Relaxed structures from a DFT study of interstitial H near the interface of Al2O3 on Ge(001)

They can include metastable forms and reference structures, such as a clean host or a free molecule. Learned potentials proposed many of the starting structures, and made any amorphous part.

A periodic cell (Al52Ge96H5O90, net moment 1 μB), relaxed in r2SCAN:
243
Lattice="11.3521 0 0 0 11.3521 0 0.9681 0.4424 29.8057" pbc="T T T"
O 8.523 8.753 0.077
Ge 5.032 10.57 0.413
Ge 2.071 1.96 0.51
Ge 4.405 4.232 0.464
Ge 7.487 1.424 0.678
Ge 10.607 4.879 0.723
Ge 1.085 6.543 0.802
Ge 7.469 7.445 0.824
Ge 9.884 9.71 0.866
Ge 3.37 0.322 1.877
Ge 5.988 2.94 1.901
Ge 0.316 3.038 1.909
Ge 3.095 5.745 1.939
Ge 5.846 8.802 1.972
Ge 8.865 5.858 2.091
Ge 0.254 8.476 2.059
Ge 8.789 0.07 2.179
Ge 1.775 10.124 3.204
Ge 4.486 7.255 3.323
Ge 10.305 1.556 3.376
Ge 7.359 4.41 3.355
Ge 4.659 1.596 3.483
Ge 1.785 4.308 3.45
Ge 7.358 10.003 3.53
Ge 10.21 7.232 3.611
Ge 3.105 8.687 4.749
Ge 0.388 0.137 4.764
Ge 8.826 2.979 4.768
Ge 5.958 5.856 4.768
Ge 6.011 0.137 4.894
Ge 3.19 2.947 4.889
Ge 0.344 5.75 4.855
Ge 8.797 8.651 4.962
Ge 4.588 4.426 6.243
Ge 10.251 4.359 6.239
Ge 1.726 7.245 6.226
Ge 4.549 10.057 6.221
Ge 10.282 10.107 6.241
Ge 1.767 1.518 6.27
Ge 7.45 1.566 6.261
Ge 7.372 7.2 6.289
Ge 3.161 5.835 7.65
Ge 8.875 0.16 7.682
Ge 0.32 2.95 7.653
Ge 6.012 2.994 7.654
Ge 8.843 5.784 7.655
Ge 0.308 8.648 7.656
Ge 5.965 8.661 7.657
Ge 3.178 11.454 7.678
Ge 4.598 1.55 9.081
Ge 10.295 1.554 9.11
Ge 1.738 4.394 9.07
Ge 7.455 4.373 9.077
Ge 4.567 7.246 9.071
Ge 10.239 7.221 9.091
Ge 1.748 10.045 9.065
Ge 7.411 10.076 9.071
Ge 6.04 5.841 10.419
Ge 6.031 0.159 10.524
Ge 3.138 2.942 10.491
Ge 8.864 2.959 10.507
Ge 11.679 5.806 10.516
Ge 3.133 8.629 10.486
Ge 8.816 8.652 10.5
Ge 0.39 11.485 10.485
Ge 4.624 4.413 11.768
Ge 10.285 10.097 11.845
Ge 10.294 4.341 11.94
Ge 7.388 7.217 11.93
Ge 4.537 10.07 11.863
Ge 1.752 1.524 12.001
Ge 7.51 1.538 11.967
Ge 1.729 7.247 11.957
Ge 6.08 3.098 13.204
Ge 3.236 5.771 13.227
Ge 8.863 5.783 13.3
Ge 5.909 8.669 13.283
Ge 11.621 8.715 13.33
Ge 11.609 2.861 13.444
Ge 3.134 11.361 13.408
Ge 9.034 11.516 13.37
H 5.097 2.209 14.062
Ge 7.449 10.078 14.532
Ge 1.908 4.267 14.612
Ge 4.471 7.244 14.737
Ge 10.23 7.254 14.69
Ge 7.465 4.383 14.76
Ge 1.573 10.132 14.9
Ge 10.124 1.667 15.126
Ge 4.314 0.759 15.418
Ge 11.831 5.818 15.806
Ge 6.632 0.457 15.99
Ge 6.239 6.09 15.974
Ge 8.589 8.552 16.013
Ge 2.74 8.365 16.144
Ge 3.103 2.702 16.17
Ge 7.901 2.565 16.369
Ge 11.871 0.462 16.572
O 7.46 7.249 16.661
O 1.49 7.04 16.821
H 11.096 5.11 16.961
O 1.653 1.978 17.12
O 6.347 3.16 17.36
O 9.083 9.492 17.371
H 6.608 11.327 17.426
O 3.55 9.103 17.469
O 3.556 3.545 17.673
O 5.754 5.861 17.704
O 8.677 2.367 18.049
O 11.67 11.005 18.081
O 6.442 9.147 18.189
Al 5.207 4.24 18.394
Al 6.57 7.349 18.545
Al 1.782 3.181 18.587
Al 0.96 6.76 18.581
Al 4.75 9.171 18.687
O 1.665 5.103 18.812
Al 7.011 2.419 18.965
O 11.36 3.091 19.012
Al 8.318 9.372 18.976
O 5.737 1.284 19.19
O 1.232 8.331 19.178
O 10.716 6.215 19.326
O 8.11 7.579 19.387
Al 11.663 9.785 19.378
Al 9.824 2.241 19.543
O 5.032 7.677 19.578
O 6.567 3.958 19.723
O 4.333 4.797 19.829
O 10.027 9.174 19.833
O 4.42 10.399 19.915
O 7.67 10.661 20.029
Al 11.143 4.597 20.061
O 2.454 3.028 20.231
Al 5.984 11.305 20.197
O 8.068 1.893 20.336
Al 2.676 4.938 20.339
Al 9.753 7.445 20.325
O 10.224 0.709 20.552
O 9.712 3.758 20.703
O 1.324 10.704 20.689
Al 5.587 4.432 21.134
O 2.925 6.586 21.089
Al 3.064 10.483 21.081
O 1.021 4.984 21.291
Al 4.499 7.501 21.268
Al 8.503 11.666 21.341
Al 11.583 0.448 21.646
Al 8.353 3.119 21.609
O 5.622 6.129 21.704
O 11.136 7.396 21.716
O 8.747 6.973 21.812
Al 2.694 2.396 21.87
Al 1.366 6.633 21.928
O 3.42 0.659 22.01
O 3.484 8.999 21.997
O 6.237 11.534 21.973
O 4.535 3.299 22.058
O 6.217 8.515 22.107
O 0.934 1.9 22.319
O 7.214 4.211 22.344
Al 7.044 6.979 22.282
O 8.766 1.671 22.571
O 8.47 10.34 22.67
Al 4.884 0.611 23.051
Al 10.009 7.106 23.052
Al 6.734 9.87 23.107
O 11.239 10.892 23.149
O 2.547 3.255 23.494
O 1.687 6.725 23.591
Al 4.269 3.465 23.809
Al 3.829 9.074 23.751
O 5.088 10.386 23.857
Al 0.868 2.695 24.044
O 7.372 6.441 23.952
Al 9.728 10.252 23.968
Al 7.085 4.585 24.105
O 10.358 5.788 24.227
O 9.972 8.458 24.176
O 4.809 1.835 24.308
Al 8.836 1.835 24.283
O 10.266 2.893 24.427
O 4.419 7.605 24.374
O 5.279 4.776 24.523
Al 1.021 10.913 24.549
O 7.349 2.763 24.587
O 2.563 10.019 24.631
Al 12.106 5.926 24.721
O 7.118 9.123 24.834
O 1.293 1.233 25.045
O 9.001 11.57 24.998
O 0.848 4.24 25.177
Al 9.914 4.402 25.392
Al 4.887 6.35 25.428
Al 7.631 7.472 25.369
O 11.197 10.066 25.58
O 8.136 4.717 25.679
Al 10.704 8.257 25.938
Al 5.155 1.475 26.05
O 11.999 6.975 26.144
O 6.559 11.736 26.186
Al 7.283 3.247 26.344
Al 6.405 9.977 26.273
O 3.706 0.575 26.445
O 9.031 7.64 26.41
Al 3.225 10.143 26.355
O 6.326 6.889 26.464
O 2.752 3.092 26.639
Al 2.108 1.438 26.744
O 3.759 5.878 26.707
Al 8.375 11.681 26.742
O 5.627 2.989 26.822
O 8.485 2.15 26.939
Al 0.9 3.837 26.953
O 10.437 4.052 27.048
O 2.742 8.503 26.954
O 4.862 9.598 26.953
O 1.681 10.969 27.218
Al 2.134 6.827 27.263
O 7.9 9.962 27.327
Al 11.252 10.572 27.432
O 11.928 2.165 27.484
Al 3.467 4.338 27.593
O 9.972 11.744 27.575
O 10.701 8.907 27.655
Al 10.131 2.275 27.765
O 1.774 5.079 27.861
Al 8.972 8.667 27.945
Al 6.392 6.824 28.271
Al 3.877 8.613 28.421
O 6.248 5.184 28.857
O 7.998 7.456 28.898
H 5.554 10.521 28.868
O 2.608 1.361 28.982
O 2.549 7.321 28.963
Al 2.13 11.04 28.985
O 5.244 7.788 29.063
H 10.985 5.046 29.16
O 11.766 10.796 29.297
O 9.626 2.599 29.438
O 3.962 3.77 29.352
O 3.292 9.919 29.446
O 7.333 0.742 29.655

A periodic cell (Al52Ge96H5O90, charge +1), relaxed in r2SCAN:
243
Lattice="11.3521 0 0 0 11.3521 0 0.9681 0.4424 29.8057" pbc="T T T"
O 8.519 8.751 0.084
Ge 5.013 10.576 0.4
Ge 2.06 1.958 0.511
Ge 4.396 4.231 0.475
Ge 7.476 1.425 0.674
Ge 10.589 4.883 0.709
Ge 1.071 6.542 0.802
Ge 7.459 7.446 0.824
Ge 9.877 9.711 0.868
Ge 3.354 0.323 1.877
Ge 5.974 2.937 1.906
Ge 0.293 3.041 1.897
Ge 3.076 5.744 1.942
Ge 5.823 8.803 1.956
Ge 8.849 5.857 2.087
Ge 0.239 8.474 2.062
Ge 8.77 0.068 2.177
Ge 1.754 10.13 3.199
Ge 4.464 7.262 3.316
Ge 10.28 1.564 3.368
Ge 1.754 4.311 3.447
Ge 7.337 4.417 3.352
Ge 4.632 1.6 3.485
Ge 7.327 10.005 3.522
Ge 10.184 7.235 3.608
Ge 3.082 8.695 4.741
Ge 0.359 0.143 4.754
Ge 8.798 2.985 4.762
Ge 5.934 5.864 4.761
Ge 5.976 0.134 4.89
Ge 3.158 2.952 4.886
Ge 0.313 5.752 4.852
Ge 8.765 8.652 4.955
Ge 7.408 1.575 6.245
Ge 4.557 4.437 6.233
Ge 10.211 4.371 6.235
Ge 1.694 7.259 6.21
Ge 4.519 10.056 6.226
Ge 10.248 10.115 6.228
Ge 1.73 1.527 6.264
Ge 7.341 7.207 6.29
Ge 0.277 2.96 7.645
Ge 5.978 3.003 7.645
Ge 3.135 5.861 7.63
Ge 0.269 8.651 7.644
Ge 8.82 0.158 7.656
Ge 8.803 5.791 7.661
Ge 5.933 8.66 7.667
Ge 3.139 11.462 7.668
Ge 1.69 4.437 9.032
Ge 4.568 1.547 9.066
Ge 10.205 1.581 9.078
Ge 7.402 4.385 9.082
Ge 4.532 7.25 9.085
Ge 10.2 7.234 9.09
Ge 1.709 10.051 9.05
Ge 7.38 10.081 9.074
Ge 3.127 3.003 10.427
Ge 11.611 11.453 10.422
Ge 6.015 0.181 10.526
Ge 8.796 2.974 10.52
Ge 5.988 5.83 10.45
Ge 11.643 5.827 10.514
Ge 3.084 8.638 10.487
Ge 8.778 8.653 10.515
Ge 1.458 1.753 11.742
Ge 4.571 4.401 11.821
Ge 4.562 10.034 11.838
Ge 10.226 4.381 11.927
Ge 7.357 7.207 11.943
Ge 10.22 10.107 11.889
Ge 7.448 1.562 12.007
Ge 1.701 7.26 11.96
H 2.392 0.833 12.791
Ge 3.182 5.779 13.25
Ge 5.95 3.036 13.298
Ge 8.825 5.795 13.325
Ge 5.896 8.645 13.306
Ge 11.634 8.752 13.336
Ge 8.951 11.513 13.415
Ge 11.502 2.919 13.467
Ge 3.394 11.18 13.652
Ge 1.818 4.307 14.629
Ge 7.37 10.081 14.608
Ge 10.208 7.303 14.693
Ge 4.726 1.518 14.802
Ge 7.458 4.326 14.774
Ge 4.48 7.196 14.761
Ge 1.61 10.09 14.983
Ge 10.12 1.622 15.152
Ge 11.768 5.855 15.839
Ge 6.512 0.476 16.03
Ge 6.273 6.057 15.995
Ge 8.571 8.571 16.038
Ge 3.108 2.788 16.116
Ge 2.773 8.309 16.187
Ge 7.933 2.496 16.399
Ge 0.566 0.451 16.589
O 7.485 7.23 16.668
O 1.499 7.018 16.843
H 11.032 5.151 16.991
O 1.773 1.907 17.094
O 6.382 3.139 17.373
O 9.102 9.51 17.381
H 6 11.539 17.432
O 3.588 9.115 17.467
O 3.587 3.553 17.644
O 5.781 5.85 17.72
O 8.71 2.331 18.068
O 11.705 11.003 18.095
O 6.473 9.141 18.187
Al 5.25 4.228 18.406
Al 1.837 3.147 18.591
Al 0.994 6.743 18.615
Al 6.596 7.344 18.564
Al 4.784 9.169 18.697
O 1.689 5.074 18.821
Al 7.052 2.408 18.994
O 11.409 3.049 18.989
Al 8.356 9.365 18.996
O 5.784 1.262 19.203
O 1.273 8.326 19.175
O 10.752 6.195 19.338
O 8.143 7.57 19.389
Al 11.699 9.775 19.397
Al 9.868 2.209 19.557
O 5.059 7.671 19.584
O 6.6 3.95 19.727
O 4.364 4.773 19.832
O 10.064 9.154 19.837
O 4.453 10.392 19.926
O 7.703 10.647 20.047
Al 11.197 4.568 20.052
O 2.497 2.998 20.232
Al 6.02 11.287 20.225
Al 9.786 7.425 20.337
O 8.104 1.883 20.359
Al 2.712 4.915 20.352
O 10.257 0.682 20.559
O 9.769 3.726 20.698
O 1.356 10.691 20.7
Al 5.625 4.417 21.146
O 2.953 6.57 21.088
Al 3.095 10.471 21.095
O 1.062 4.956 21.295
Al 4.527 7.492 21.28
Al 8.533 11.651 21.365
Al 8.411 3.106 21.63
Al 11.612 0.432 21.662
O 5.654 6.117 21.702
O 11.169 7.37 21.723
O 8.775 6.963 21.818
Al 2.72 2.378 21.882
Al 1.398 6.606 21.941
O 3.45 0.645 22.021
O 3.511 8.984 22.005
O 6.269 11.527 21.993
O 4.565 3.291 22.066
O 6.243 8.504 22.111
O 0.96 1.888 22.325
O 7.256 4.199 22.344
Al 7.073 6.969 22.29
O 8.816 1.655 22.587
O 8.496 10.323 22.685
Al 4.911 0.598 23.069
Al 10.036 7.092 23.062
Al 6.76 9.852 23.125
O 11.264 10.876 23.16
O 2.572 3.242 23.501
O 1.722 6.698 23.602
Al 4.293 3.453 23.818
Al 3.849 9.06 23.762
O 5.111 10.37 23.868
O 7.397 6.429 23.957
Al 9.754 10.237 23.985
Al 0.892 2.684 24.057
Al 7.111 4.574 24.108
O 10.383 5.773 24.233
O 9.999 8.442 24.184
O 4.828 1.823 24.321
Al 8.862 1.822 24.302
O 10.289 2.884 24.44
O 4.443 7.59 24.378
O 5.305 4.765 24.527
O 7.37 2.752 24.586
O 2.583 10.006 24.641
Al 1.042 10.9 24.562
Al 12.13 5.911 24.732
O 7.137 9.107 24.845
O 9.019 11.555 25.01
O 1.313 1.221 25.056
O 0.873 4.227 25.189
Al 9.933 4.392 25.403
Al 4.904 6.335 25.435
Al 7.648 7.455 25.379
O 11.211 10.056 25.59
O 8.154 4.707 25.684
Al 10.722 8.243 25.949
Al 5.169 1.464 26.064
O 12.018 6.964 26.151
O 6.573 11.724 26.195
Al 7.299 3.236 26.345
Al 6.42 9.964 26.282
O 9.049 7.626 26.418
Al 3.242 10.131 26.366
O 3.721 0.563 26.46
O 6.34 6.876 26.473
O 2.767 3.079 26.654
O 3.773 5.867 26.714
Al 2.122 1.425 26.757
O 5.645 2.979 26.831
Al 8.389 11.669 26.751
O 8.504 2.14 26.935
Al 0.917 3.826 26.965
O 2.76 8.493 26.965
O 4.878 9.588 26.969
O 10.454 4.045 27.059
O 1.693 10.955 27.229
Al 2.15 6.817 27.27
O 7.912 9.95 27.337
Al 11.262 10.563 27.44
O 11.939 2.153 27.496
Al 3.48 4.329 27.601
O 9.981 11.734 27.592
O 10.715 8.896 27.666
Al 10.142 2.267 27.772
O 1.788 5.07 27.874
Al 8.984 8.655 27.948
Al 6.397 6.816 28.278
Al 3.888 8.605 28.434
O 6.245 5.178 28.872
O 8.005 7.446 28.903
H 5.539 10.537 28.851
O 2.617 1.348 28.988
O 2.555 7.315 28.972
Al 2.138 11.027 28.995
H 10.965 5.056 29.144
O 5.254 7.781 29.081
O 11.773 10.792 29.309
O 9.622 2.599 29.443
O 3.962 3.761 29.365
O 3.3 9.907 29.465
O 7.318 0.749 29.656

A periodic cell (Al52Ge96H5O90, net moment 1 μB), relaxed in r2SCAN:
243
Lattice="11.3521 0 0 0 11.3521 0 0.9681 0.4424 29.8057" pbc="T T T"
O 8.518 8.745 0.076
Ge 5.017 10.574 0.402
Ge 2.058 1.956 0.513
Ge 4.395 4.229 0.473
Ge 7.474 1.421 0.67
Ge 10.587 4.878 0.715
Ge 1.07 6.538 0.802
Ge 7.457 7.442 0.825
Ge 9.874 9.706 0.87
Ge 3.356 0.318 1.88
Ge 5.974 2.933 1.906
Ge 0.291 3.035 1.904
Ge 3.072 5.739 1.948
Ge 5.825 8.803 1.962
Ge 8.847 5.851 2.092
Ge 0.238 8.469 2.067
Ge 8.766 0.066 2.178
Ge 1.754 10.123 3.201
Ge 4.461 7.258 3.315
Ge 10.276 1.557 3.37
Ge 7.337 4.407 3.355
Ge 4.634 1.598 3.489
Ge 1.753 4.306 3.453
Ge 7.328 10.004 3.528
Ge 10.182 7.23 3.614
Ge 0.358 0.134 4.753
Ge 8.8 2.98 4.776
Ge 5.928 5.856 4.759
Ge 3.078 8.685 4.751
Ge 5.981 0.136 4.903
Ge 3.156 2.945 4.896
Ge 0.308 5.743 4.868
Ge 8.764 8.648 4.966
Ge 4.558 4.433 6.235
Ge 1.695 7.244 6.226
Ge 4.514 10.055 6.225
Ge 10.253 10.109 6.232
Ge 1.715 1.52 6.264
Ge 7.419 1.569 6.265
Ge 10.212 4.36 6.257
Ge 7.338 7.188 6.286
Ge 8.86 0.167 7.681
Ge 0.268 2.939 7.674
Ge 5.986 3.017 7.656
Ge 3.126 5.832 7.655
Ge 8.789 5.774 7.68
Ge 0.27 8.647 7.66
Ge 5.93 8.645 7.657
Ge 3.124 11.456 7.669
Ge 4.549 1.561 9.038
Ge 7.388 10.069 9.038
Ge 10.206 1.591 9.148
Ge 7.437 4.341 9.125
Ge 1.698 4.391 9.069
Ge 4.529 7.242 9.079
Ge 10.199 7.219 9.095
Ge 1.701 10.05 9.067
Ge 5.998 5.827 10.437
Ge 5.965 11.49 10.446
Ge 3.105 2.944 10.493
Ge 11.621 5.785 10.528
Ge 3.079 8.624 10.496
Ge 8.782 8.661 10.518
Ge 11.676 11.502 10.476
Ge 8.671 2.824 10.644
Ge 4.556 4.428 11.8
Ge 4.503 10.067 11.829
Ge 10.208 4.294 11.896
Ge 7.352 7.212 11.935
Ge 10.261 10.108 11.867
Ge 1.7 1.521 11.978
Ge 1.677 7.241 11.951
Ge 7.168 1.303 12.257
H 6.212 0.349 13.213
Ge 3.168 5.786 13.247
Ge 5.897 3.117 13.342
Ge 8.855 5.784 13.3
Ge 5.882 8.68 13.29
Ge 11.631 8.751 13.338
Ge 11.571 2.888 13.432
Ge 3.154 11.438 13.378
Ge 9.021 11.477 13.454
Ge 1.82 4.31 14.644
Ge 7.377 10.08 14.607
Ge 4.664 1.492 14.721
Ge 4.487 7.215 14.729
Ge 10.201 7.304 14.686
Ge 7.47 4.354 14.757
Ge 1.641 10.157 14.884
Ge 10.175 1.625 15.111
Ge 11.776 5.879 15.819
Ge 6.447 0.467 15.988
Ge 6.276 6.069 16.003
Ge 8.564 8.57 16.044
Ge 3.122 2.782 16.113
Ge 2.777 8.361 16.152
Ge 7.88 2.483 16.394
Ge 0.592 0.456 16.593
O 7.479 7.232 16.71
O 1.501 7.062 16.823
H 11.056 5.193 16.995
O 1.776 1.912 17.115
O 6.372 3.139 17.376
O 9.112 9.494 17.395
H 5.958 11.519 17.395
O 3.583 9.126 17.465
O 3.583 3.557 17.656
O 5.767 5.852 17.724
O 8.698 2.322 18.056
O 11.716 11.002 18.097
O 6.476 9.156 18.202
Al 5.233 4.231 18.401
Al 1.842 3.154 18.578
Al 0.987 6.76 18.585
Al 6.6 7.35 18.555
Al 4.782 9.177 18.69
O 1.683 5.092 18.818
Al 7.046 2.415 18.994
O 11.408 3.063 18.983
Al 8.348 9.372 18.996
O 5.77 1.286 19.233
O 1.269 8.326 19.192
O 10.747 6.211 19.333
O 8.135 7.58 19.407
Al 11.695 9.778 19.394
Al 9.866 2.223 19.537
O 5.056 7.679 19.579
O 6.599 3.961 19.724
O 4.359 4.779 19.838
O 10.061 9.167 19.849
O 4.451 10.397 19.926
Al 11.198 4.583 20.037
O 7.703 10.661 20.048
O 2.488 3.013 20.232
Al 6.017 11.294 20.223
Al 2.704 4.929 20.344
Al 9.784 7.436 20.335
O 8.107 1.894 20.355
O 10.26 0.697 20.554
O 9.768 3.74 20.687
O 1.355 10.696 20.702
Al 5.621 4.424 21.14
O 2.956 6.576 21.095
Al 3.093 10.476 21.091
O 1.055 4.97 21.292
Al 4.528 7.497 21.272
Al 8.543 11.663 21.354
Al 8.415 3.118 21.62
Al 11.613 0.441 21.656
O 5.654 6.122 21.702
O 11.167 7.385 21.724
O 8.777 6.966 21.822
Al 2.722 2.388 21.875
Al 1.395 6.619 21.933
O 3.446 0.652 22.021
O 3.511 8.992 22.005
O 6.262 11.522 21.997
O 4.571 3.291 22.066
O 6.243 8.51 22.111
O 0.962 1.895 22.326
O 7.262 4.208 22.342
Al 7.073 6.975 22.284
O 8.818 1.665 22.582
O 8.498 10.334 22.679
Al 4.904 0.6 23.069
Al 10.038 7.099 23.06
Al 6.758 9.865 23.115
O 11.263 10.887 23.158
O 2.575 3.25 23.498
O 1.714 6.71 23.597
Al 4.296 3.456 23.815
Al 3.848 9.064 23.761
O 5.107 10.374 23.872
O 7.392 6.435 23.955
Al 9.753 10.244 23.979
Al 0.896 2.689 24.053
Al 7.111 4.58 24.103
O 10.381 5.779 24.233
O 9.997 8.45 24.183
O 4.825 1.825 24.322
Al 8.861 1.828 24.296
O 10.289 2.89 24.437
O 4.437 7.593 24.378
O 5.305 4.769 24.526
O 7.369 2.757 24.581
O 2.581 10.011 24.639
Al 1.041 10.908 24.56
Al 12.128 5.917 24.728
O 7.138 9.115 24.839
O 9.018 11.561 25.006
O 1.315 1.228 25.055
O 0.875 4.233 25.184
Al 9.931 4.398 25.398
Al 4.902 6.338 25.433
Al 7.645 7.463 25.375
O 11.211 10.062 25.587
O 8.153 4.71 25.68
Al 10.719 8.249 25.945
Al 5.168 1.466 26.064
O 12.015 6.969 26.148
O 6.573 11.727 26.192
Al 7.297 3.239 26.339
Al 6.418 9.968 26.276
O 9.047 7.629 26.415
Al 3.24 10.135 26.364
O 3.719 0.567 26.46
O 6.339 6.88 26.468
O 2.765 3.084 26.654
O 3.771 5.87 26.711
Al 8.388 11.672 26.747
Al 2.121 1.43 26.762
O 5.647 2.98 26.827
O 8.504 2.143 26.926
Al 0.914 3.83 26.961
O 2.756 8.496 26.961
O 4.876 9.589 26.958
O 10.452 4.05 27.053
O 1.69 10.959 27.227
Al 2.146 6.821 27.268
O 7.912 9.952 27.331
Al 11.26 10.566 27.439
O 11.936 2.159 27.492
Al 3.475 4.334 27.604
O 9.98 11.737 27.586
O 10.713 8.899 27.661
Al 10.14 2.271 27.769
O 1.783 5.075 27.868
Al 8.982 8.657 27.95
Al 6.395 6.816 28.275
Al 3.884 8.605 28.431
O 6.238 5.178 28.865
O 8.002 7.445 28.898
H 5.54 10.534 28.854
O 2.611 1.35 28.982
O 2.552 7.316 28.969
Al 2.134 11.029 28.995
H 10.968 5.051 29.149
O 5.251 7.782 29.071
O 11.769 10.789 29.307
O 9.616 2.6 29.435
O 3.959 3.761 29.359
O 3.298 9.91 29.455
O 7.32 0.744 29.643
